Computed values

Within r²SCAN+rVV10, the etch step (*O)SiCl3 + HCl(g) → *OH + SiCl4(g) (HCl breaking the last Si-O back bond; once the site has reacted with 2 HCl) on α-cristobalite SiO2(101) with 4.9 single silanols per nm² (1.63 nm² cell) is found to have a highest occupied level of the slab relative to the vacuum level before reaction of -8.18 eV, a vacuum-aligned LUMO level of the starting slab of -1.56 eV, a highest occupied energy level of the slab relative to vacuum after the reaction step and removal of any gaseous product of -8.15 eV and a vacuum-referenced energy of the slab's lowest unoccupied state after reaction and desorption of any volatile product of -1.52 eV.

Within transition-state theory on RPBE//r²SCAN+rVV10, the etch step *Al + *NH2 + HCl(g) + H2O(g) → *Al-Cl + H2O(g) + NH3(g) (HCl turning NH2 into NH3, with H2O as the proton's relay) on slab of AlN(10-10) with one NH2 adsorbed at each top-layer Al site and one H at each top-layer N site (simulation box with 0.93 nm² in-plane area) (remark: not checked against measurements; a higher saddle may lie on the way; the saddle covers only a later part of the step) is found to have a log10 of the first-order rate constant (s⁻¹) for crossing the barrier from the path's starting structure at 25 °C of -8.7, a log10 of the first-order rate constant (s⁻¹) for crossing the barrier from the path's starting structure at 250 °C of 0.6 and a log10 of the first-order rate constant (s⁻¹) for crossing the barrier from the path's starting structure at 600 °C of 5.7.

Within r²SCAN molecular dynamics, the recoil ejection of H2O from the surface of rearranged form of bare monoclinic HfO2(001), then modified (added HCl: 11.4 per nm²) (single 1.796 eV recoil event, entire H2O fragment knocked perpendicularly away from the surface, initially held by 1 O–Hf bond with its O atom 2.31 Å lower than the highest atom, lateral cell area 1.06 nm², 0 K) (remark: may be off, as the trajectory didn't conserve energy well) is found to have a ΔPE at 11.8 fs of 0.19 eV, a ΔPE at 25.3 fs of 0.56 eV, a ΔPE at 40.3 fs of 0.91 eV, a ΔPE at 59.8 fs of 1.22 eV, a ΔPE at 85.3 fs of 1.42 eV and a ΔPE at 119.8 fs of 1.46 eV.

Within r²SCAN+rVV10//rev-vdW-DF2, the decomposition of surface-bound SiH(CH3)3 to surface-bound Si(CH3)3 and H on Ir(111) with 7.8 coadsorbed Cl atoms per nm² (slab area 1.03 × 10⁻¹⁴ cm² per cell) (remark: the same calculation in rev-vdW-DF2 missed its lab check on clean surfaces' barriers; the search may have missed a lower arrangement of the layer) is found to have a barrier height from the adsorbed reactant to the transition state of 0.26 eV.

A N substitutional on O neighboring a Ga substitutional on Al in theta-alumina (most stable configuration of each charge state) was studied in r2SCAN meta-GGA (remark: its two charges lie on unlike sites or axes; not checked against measurements), where its (0/-) level relative to the valence band maximum equals 1.86 eV, its rate of change with pressure of ET − EV for the (0/-1) level equals 8 meV/GPa and its pressure coefficient of the energy separation from the (0/-1) level up to the CBM equals 37 meV/GPa.

a free-standing (011) film of 8 cation layers cut from monoclinic (P21/c) Hf0.5Zr0.5O2 (Hf and Zr in alternate planes, with 1 NH3 taken up on each face per 38 Å² cell) was studied in r²SCAN+rVV10 (remark: not checked against measurements; sensitive to the arrangement of H; the k-mesh can miss a band edge), where its E_vac − E_CBM(bulk) at the surface with the higher vacuum level equals 1.89 eV and its EA (bulk band edge, lower-vacuum-level surface) equals 1.86 eV.

Within RPBE//rev-vdW-DF2, the reaction Al(dmap)Cl2* → AlCl2* + dmap* on Al/Cu-terminated θ-CuAl2(101) (dmap: 1-dimethylamino-2-propoxide) (remark: this method puts whole depositions too far uphill) is found to have a reaction energy relative to isolated adsorbed species, without coadsorbate interactions of 0.62 eV.

Within DD-PBE0, a single H substituting for one O in amorphous In–Sn oxide of composition In:Sn = 9:1 (average over sites) (remark: a learned potential made the glass; not checked against measurements; some of its traps are shallow in r2SCAN, and may ionise in a larger cell; leaves out sites that trap nothing; at some sites another trap is over 1 eV lower) is found to have a (+/-) level's depth below the conduction band minimum of -1.33 eV and a position of the +1/-1 charge-state transition below the conduction band bottom, once each charge state has taken any downhill hop of -1.37 eV.

Within r²SCAN with half a core hole, an O atom (neighbours Ga at 1.95 Å (which has 5 O), Zn at 2.01 Å (4 O), In at 2.14 Å (6 O), Zn at 2.17 Å (6 O)) in a-In–Ga–Zn–O with cation ratio In:Ga:Zn = 2:1:1 (sample 8, generated by quenching, no defect introduced, smeared by 1 eV, energy axis anchored to the peak position measured for ZnO) (remark: such values missed their lab check; a learned potential made the glass) is found to have an E_onset (O K-edge, σ = 0.25 Mb) of 532.04 eV, an O K-edge XAS intensity-weighted average energy (IWAE, 528–548 eV) of 538.41 eV, an O K-edge XAS peak position (1st of 3 peaks) of 535.4 eV, an O K-edge NEXAFS peak energy (2nd peak out of 3) of 538.7 eV and a position of the 3rd of 3 oxygen K-edge X-ray absorption peaks of 544.9 eV.

A Zn atom (bonded to 4 O; 3.49 Å from the defect) at interstitial H (charge -1; as H on metal; nearest metals In at 1.8 Å, Ga at 1.9 Å, Zn at 2.5 Å, Zn at 3.2 Å and In at 3.3 Å) in a-In–Ga–Zn–O with cation ratio In:Ga:Zn = 2:1:3 was studied in HSE06 on r²SCAN geometries (remark: such values missed their lab check; a learned potential made the glass; usually not the lowest form at this charge; includes a lasting rearrangement of the glass), where its nuclear quadrupole coupling constant C_Q of ⁶⁷Zn equals -20.1 MHz.

An In atom (bonded to 5 O at 2.17 to 2.27 Å and 1 N at 2.20 Å; bonded to the added N; 2.1 Å into the amorphous In2O3 from the interface) at an O vacancy with added N (charge -1; at the interface) in a stack of amorphous HfO2 on amorphous In2O3 was studied in HSE06 hybrid DFT (remark: one small model of the interface), where its indium partial atomic charge (IAO scheme, ground state) equals 1.14 e.

Within r²SCAN-D4//ωB97X-D3(BJ), the gas-phase dissociative electron attachment e⁻ + WCl5(OtBu) → WCl4(OtBu) + Cl⁻ (remark: not checked against measurements) is found to have a reaction threshold energy from thermochemistry at 0 K of -0.92 eV.